* Si(001)-(2×1):H surface (termination intact outside the sites involved), band of the Si-H stretch of SiH bonded to Cl and two Si (one mode per cell) at the reacting site before the step Cl* + H* → HCl(g) (with one atom from each of two neighbouring top atoms that aren't dimerised (SiH-Cl and SiH-H); each site atom also has an outer H), computational cell 2.4 nm² in area: r2SCAN+rVV10 (remark: not checked against measurements; this method's intensities are noisy on Si and Ge, and weak ones by twofold or more) integrated IR absorption intensity per cell, polarised along the surface normal 0.8 km/mol